DFT results

With DFT (r2SCAN), we obtain for LiMn2CuAs2 in P-4m2, #115 a formation energy of -0.46 eV per atom.

With DFT (r2SCAN), we obtain for ZrNbMn4 in R3m a bulk modulus of 87 GPa.

Calculations on YSc2Ge in P2_1/m, #11 with DFT (r2SCAN) yield a density of 4.28 g/cm³, an energy above competing phases of 108 meV/atom, a cohesive energy of 4.55 eV/atom and a states at Fermi level of 0.57 per eV per atom.

With B3LYP, we obtain for Tb2Ti2O7 in C2/m, #12 (remark: 4f levels left out) a computed band gap of 5.87 eV.

With r2SCAN+rVV10, we obtain for TiTeF8 in P2_1/c, #14 a density of 3.58 g/cm³, an energy above competing phases of 13 meV/atom and a cohesive energy of 4.40 eV/atom.

Calculations on Au2RuSe3 in P-1 with r2SCAN+rVV10 yield a density of 9.07 g/cm³, an energy above competing phases of 166 meV/atom, a cohesive energy of 3.88 eV/atom and a states at Fermi level of 0.13 per eV per atom.

Calculations on AgSn2Bi3 in R3m, #160 with r2SCAN+rVV10 yield a volume of 32.2 Å³ per atom.

Calculations on ZnBe2Si3N6 in C2, #5 with DFT (r2SCAN) yield an electronic permittivity by r2SCAN of 4.51.